Computed values

Heusler Cu₂InLu (space group Fm3̄m, No. 225), r2SCAN structure; HSE; ballistic conductance per area (across the (001) plane) 0.471 ×10¹⁵ S/m²; ballistic conductance per area (across the (110) plane) 0.480 ×10¹⁵ S/m²; ballistic conductance per area (across the (111) plane) 0.513 ×10¹⁵ S/m²
Ta3Be2 (space group P4/mbm); LAK (remark: not checked against measurements); ballistic conductance per area (across the (001) plane) 0.984 ×10¹⁵ S/m²; ballistic conductance per area (across the (100) plane) 0.685 ×10¹⁵ S/m²; ballistic conductance per area (across the (110) plane) 0.671 ×10¹⁵ S/m²; ballistic conductance per area (across the (101) plane) 0.934 ×10¹⁵ S/m²; ballistic conductance per area (across the (111) plane) 0.894 ×10¹⁵ S/m²; ballistic conductance per area (mean over all planes) 0.792 ×10¹⁵ S/m²
CdTi₂ (space group I4/mmm, No. 139), r2SCAN structure; HSE; ballistic conductance per area (across the (001) plane) 0.214 ×10¹⁵ S/m²; ballistic conductance per area (across the (100) plane) 0.342 ×10¹⁵ S/m²; ballistic conductance per area (across the (110) plane) 0.368 ×10¹⁵ S/m²; ballistic conductance per area (across the (101) plane) 0.341 ×10¹⁵ S/m²; ballistic conductance per area (across the (111) plane) 0.368 ×10¹⁵ S/m²
ZrCuSiP (space group P4/nmm), r2SCAN structure; GGA-PBEsol; ballistic conductance per area (across the (001) plane) 0.161 ×10¹⁵ S/m²; ballistic conductance per area (across the (100) plane) 0.281 ×10¹⁵ S/m²; ballistic conductance per area (across the (110) plane) 0.245 ×10¹⁵ S/m²; ballistic conductance per area (across the (101) plane) 0.271 ×10¹⁵ S/m²; ballistic conductance per area (across the (111) plane) 0.243 ×10¹⁵ S/m²
B2 RhZn; TASK (remark: not checked against measurements); ballistic conductance per area (across the (001) plane) 1.06 ×10¹⁵ S/m²; ballistic conductance per area (across the (110) plane) 1.01 ×10¹⁵ S/m²; ballistic conductance per area (across the (111) plane) 1.01 ×10¹⁵ S/m²; ballistic conductance per area (mean over all planes) 1.02 ×10¹⁵ S/m²
LuPdIn (space group P-62m), r2SCAN structure; GGA-PBEsol; ballistic conductance per area (across the (0001) plane) 0.627 ×10¹⁵ S/m²; ballistic conductance per area (across the (10-10) plane) 0.358 ×10¹⁵ S/m²; ballistic conductance per area (across the (11-20) plane) 0.366 ×10¹⁵ S/m²; ballistic conductance per area (across the (10-11) plane) 0.617 ×10¹⁵ S/m²
BiPb₃Pt (space group P4₂/mnm, No. 136), r2SCAN structure; LAK (remark: without dispersion, so weakly bound layers or chains may lie too far apart); ballistic conductance per area (across the (001) plane) 0.428 ×10¹⁵ S/m²; ballistic conductance per area (across the (100) plane) 0.278 ×10¹⁵ S/m²; ballistic conductance per area (across the (110) plane) 0.274 ×10¹⁵ S/m²; ballistic conductance per area (across the (101) plane) 0.417 ×10¹⁵ S/m²; ballistic conductance per area (across the (111) plane) 0.405 ×10¹⁵ S/m²
GeHfRh (space group Pnma, No. 62), r2SCAN structure, axes b < a < c; r2SCAN with spin–orbit coupling; ballistic conductance per area (across the (001) plane) 0.464 ×10¹⁵ S/m²; ballistic conductance per area (across the (100) plane) 0.364 ×10¹⁵ S/m²; ballistic conductance per area (across the (010) plane) 0.441 ×10¹⁵ S/m²; ballistic conductance per area (across the (110) plane) 0.427 ×10¹⁵ S/m²; ballistic conductance per area (across the (101) plane) 0.428 ×10¹⁵ S/m²; ballistic conductance per area (across the (011) plane) 0.463 ×10¹⁵ S/m²
FKNb₄O₅ (space group P4/mmm, No. 123), r2SCAN structure; r²SCAN; ballistic conductance per area (across the (001) plane) 0.0746 ×10¹⁵ S/m²; ballistic conductance per area (across the (100) plane) 0.280 ×10¹⁵ S/m²; ballistic conductance per area (across the (110) plane) 0.250 ×10¹⁵ S/m²; ballistic conductance per area (across the (101) plane) 0.252 ×10¹⁵ S/m²; ballistic conductance per area (across the (111) plane) 0.239 ×10¹⁵ S/m²
B19 MoPt, r2SCAN structure, axes b < a < c; r²SCAN; ballistic conductance per area (across the (111) plane) 0.851 ×10¹⁵ S/m²
purple plague (Al₂Au), r2SCAN structure; LAK; ballistic conductance per area (across the (001) plane) 0.734 ×10¹⁵ S/m²; ballistic conductance per area (across the (110) plane) 0.715 ×10¹⁵ S/m²; ballistic conductance per area (across the (111) plane) 0.756 ×10¹⁵ S/m²
GaHfNi (space group P6̄2m, No. 189), r2SCAN structure; LAK; ballistic conductance per area (across the (0001) plane) 0.579 ×10¹⁵ S/m²; ballistic conductance per area (across the (10-10) plane) 0.0588 ×10¹⁵ S/m²; ballistic conductance per area (across the (11-20) plane) 0.0585 ×10¹⁵ S/m²; ballistic conductance per area (across the (10-11) plane) 0.502 ×10¹⁵ S/m²